## 2H-copper scandium oxide (space group P6₃/mmc), partner: Ag(001), face: (0 0 1)
r²SCAN+rVV10 results
DFT (r2SCAN+rVV10) work of adhesion to the silver (001) surface: 1.90 J/m^2
r2SCAN+rVV10 wetting ratio with Ag(001): 0.74
r2SCAN+rVV10 interfacial energy with Ag(001): 1.22 J/m^2

## La2O2Se (space group P-3m1)
r²SCAN+rVV10 results
DFT (r2SCAN+rVV10) work of adhesion to the silver (001) surface: 0.81 J/m^2
r2SCAN+rVV10 interfacial energy with Ag(001): 1.19 J/m^2
r2SCAN+rVV10 wetting ratio with Ag(001): 0.32

## Ba4 I3 Te2 (space group Immm), partner: Ag(001)
r²SCAN+rVV10 results
DFT (r2SCAN+rVV10) work of adhesion to the silver (001) surface: 1.06 J/m^2
r2SCAN+rVV10 wetting ratio with Ag(001): 0.41

## BaCuScS₃ (barium copper scandium sulfide) (space group Cmcm)
r²SCAN+rVV10 results
DFT (r2SCAN+rVV10) work of adhesion to the silver (001) surface: 0.81 J/m^2
r2SCAN+rVV10 interfacial energy with Ag(001): 1.20 J/m^2
r2SCAN+rVV10 wetting ratio with Ag(001): 0.32

## CuSc₂Se₄ (copper scandium selenide) (space group Fd3̄m)
r²SCAN+rVV10 results
DFT (r2SCAN+rVV10) work of adhesion to the silver (001) surface: 1.64 J/m^2

## rubidium fluorosulfite (space group P2₁/m)
r²SCAN+rVV10 results
DFT (r2SCAN+rVV10) work of adhesion to the silver (001) surface: 0.35 J/m^2
r2SCAN+rVV10 interfacial energy with Ag(001): 1.10 J/m^2
r2SCAN+rVV10 wetting ratio with Ag(001): 0.14